Calculated properties

MoC (P-6m2), cleavage on the (10-10) plane, WC-type structure, with a stepped cut in a cell of 5.64 × 5.82 Å by PBEsol on rescaled r2SCAN geometries (remark: not checked against measurements) -> relaxed W<sub>sep</sub> (two-surface total, lowest-energy r2SCAN geometry found) 6.43 J m⁻²
ScF3(100) at its sixfold site, reaction ScBr2* + F* → Sc vacancy + ScFBr2(g) at a top Sc atom (originally bonded to 6 F), 1.62 nm² cell by HSE06-D3(BJ)//r2SCAN+rVV10 (remark: not checked against measurements; includes a rearrangement of the surface; the vacancy's form may be peculiar to r2SCAN+rVV10) -> desorption energy (E<sub>des</sub>) of the etch product 5.20 eV
cyclo-CH<sub>2</sub>CH<sub>2</sub>CH<sub>2</sub>CH<sub>2</sub>CH<sub>2</sub>CH<sub>2</sub> adsorption structure on Rh(100) by rev-vdW-DF2 (remark: this method missed its lab check on binding energies) -> free energy of adsorption with harmonic vibrational contributions at 200 °C and 10 Pa 0.32 eV, free energy of adsorption with harmonic vibrational contributions at 300 °C and 10 Pa 0.55 eV, free energy of adsorption with harmonic vibrational contributions at 400 °C and 10 Pa 0.77 eV
monoclinic hafnium oxide (P2<sub>1</sub>/c, #14), Cu<sub>i</sub>-Y<sub>Hf</sub> associate, charge -1, spin 1/2, about C1 symmetry, nucleus: Cu with 3 O at 1.94 to 2.19 Å and 4 Hf at 2.57 to 2.75 Å, part of the defect and with the most spin by r2SCAN on HSE06 geometries (remark: not checked against measurements; this charge is never the stable one) -> ⁶³Cu quadrupole coupling constant C<sub>Q</sub> -43.5 MHz
tungsten carbide (P-6m2, #187), free-standing wire, 0.43 nm across and running along [0001],, 4 atoms per unit cell, composition W<sub>2</sub>C<sub>2</sub>, T = 300 K, transport along the wire axis by RPBE on rescaled r2SCAN geometries (remark: not checked against measurements; partly reconstructed from the ideal cut; a lower magnetic state may have been missed; another spin state competes) -> G<sub>ball</sub> 2.95 G₀, ballistic Landauer conductance per cross-sectional area G/A 1.53 ×10¹⁵ S/m², area-normalized ballistic conductance relative to bulk 6.70, conductivity relative to bulk at the same constant relaxation time 7.97, majority-spin fraction of the ballistic conductance 55 %
monoclinic zirconia (P2<sub>1</sub>/c, #14), Ga<sub>Zr</sub>-F<sub>O</sub> associate, charge +1, spin 1/2, on the O site with 3 Zr at a mean 2.09 Å, about C1 symmetry, nucleus: Zr with 7 O at 2.03 to 2.30 Å, 2.3 Å from the atom with the most spin by r2SCAN on HSE06 geometries (remark: a lower, rearranged state exists) -> quadrupolar coupling constant of ⁹¹Zr -27.6 MHz, local spin population from Voronoi analysis -0.012 electrons
fluorinated rutile SnO2(110), with 9.3 F per nm², ligand transfer F* + AlCl(CH3)2 → Cl* + AlF(CH3)2, which hands Cl to a top Sn atom (originally bonded to 5 O and 1 F), 1.29 nm² cell by rev-vdW-DF2//r2SCAN+rVV10 (remark: not checked against measurements; its electronic state is in doubt; sensitive to the slab's thickness) -> adsorption energy E<sub>ads</sub> prior to reaction, with negative values for exothermic adsorption -1.74 eV
bare AlN(10-10), ordered monolayer of the amine C18H39N (R-NH2 → RNH2*, R = octadecyl), 3.24 molecules per nm², 1 per cell by BEEF-vdW on rev-vdW-DF2 geometries (remark: not checked against measurements; protons moved, so the layer isn't quite the equation's product) -> per-molecule reaction energy ΔE<sub>r</sub> (from the uncoated surface and gaseous reactant, ΔE<sub>r</sub> < 0 favorable) -3.46 eV
amorphous In-Ga oxide (In:Ga = 1:2), O atom (bonded to 1 In and 2 Ga; 2.84 Å from the defect) at an O vacancy holding two H (charge 0; as two H on metals; the missing O was bonded to 2 Ga; nearest metals Ga at 1.7 Å, Ga at 1.9 Å, Ga at 2.6 Å, In at 3.4 Å and In at 3.5 Å) by LAK on r2SCAN geometries (remark: such values missed their lab check; a learned potential made the glass; includes a lasting rearrangement of the glass) -> ¹⁷O C_Q 4.98 MHz
4H-SiC(0001) with a monolayer of H bonded atop the surface Si atoms, one per Si, reaction Si-H* + InMe3 → Si-InMe2* + CH4 (ligand exchange on a hydrogen-ended surface), calculated in a cell of 0.98 square nanometers by RPBE//r2SCAN+rVV10 (remark: not checked against measurements; on the hexagonally stacked one of this polytype's two terraces) -> forward barrier from the adsorbed state 1.98 eV, saddle-point energy relative to the reactant asymptote 2.19 eV, transition-state energy relative to the adsorbed products 2.50 eV, overall ΔE‡ including the desorption step (greatest rise from any state to any that follows it) 2.19 eV
bare GaN(10-10) surface, ordered monolayer of the phosphonic acid C10H6F17O3P (R-PO(OH)2 → RPO3H* + H*, R = 1H,1H,2H,2H-perfluorodecyl, H* on a surface anion) by r2SCAN+rVV10 on rev-vdW-DF2 geometries (remark: this kind of calculation missed its lab check; at one density or more, protons moved, so the layer isn't quite the equation's product) -> coverage Γ of lowest E per molecule (tested at 2.03, 2.43 and 3.04) 3.04 molecules/nm²
amorphous In-Ga-Zn oxide (In:Ga:Zn = 5:1:6), Zn atom (bonded to 4 O; 2.80 Å from the defect) at an O vacancy holding two H (charge 0; as two H on metals; the missing O was bonded to 1 In and 2 Zn; nearest metals Zn at 1.9 Å, In at 2.1 Å, Zn at 2.1 Å, Zn at 2.8 Å and Zn at 3.0 Å) by HSE06 on r2SCAN geometries (remark: such values missed their lab check; a learned potential made the glass; includes a lasting rearrangement of the glass) -> C_Q (e²qQ/h) of ⁶⁷Zn 26.9 MHz
bare β-Si3N4(0001), Cl atom (in Cl2HSi; bonded to Si) of reacted SiHCl3 (split into Cl2HSi (on N and Si) and Cl (on Si)), coverage 0.67 per nm² by PBEsol ΔSCF on r2SCAN+rVV10 geometries (remark: its lab check passed, but had no case like this; the surface is metastable, as it has a lower form; other products may be lower) -> Cl 2p3/2 core ionization energy (relative to the vacuum level of the surface with no adsorbate, calibrated using one experimental peak) 205.99 eV
single Re atom on freestanding 1H-MoTe<sub>2</sub> monolayer with an Te divacancy formed by removing the top and bottom Te atoms of one column by rev-vdW-DF2 on r2SCAN+rVV10 geometries (remark: not checked against measurements; the path didn't fully converge; may not be converged; leaving the opening costs more) -> cross-layer diffusion barrier starting at the landing site 0.40 eV
amorphous-phase Ga<sub>2</sub>O<sub>3</sub>, O atom (bonded to 3 Ga; 2.99 Å from the defect) at an O vacancy holding two H (charge 0; as two H on metals; the missing O was bonded to 3 Ga; nearest metals Ga at 1.8 Å, Ga at 1.9 Å, Ga at 2.0 Å, Ga at 2.8 Å and Ga at 3.2 Å) by LAK on r2SCAN geometries (remark: such values missed their lab check; a learned potential made the glass) -> ¹⁷O C_Q 5.20 MHz
α-cristobalite SiO<sub>2</sub>(101) with 4.9 NH<sub>2</sub> per 100 Å², etch step (*O)3SiF + HF(g) → (*O)2SiF2 + *OH (HF breaking the Si-O back bond), computational cell spanning 1.63 nm² in the surface plane by HSE06-D3(BJ)//r2SCAN+rVV10 with a CCSD(T) cluster correction (remark: r2SCAN+rVV10 missed its lab check on barriers; the surface is metastable, as it has a lower form) -> forward barrier from the adsorbed state 1.65 eV, saddle-point energy relative to the separated-reactant asymptote 1.04 eV, E<sub>a</sub> (reverse) 0.81 eV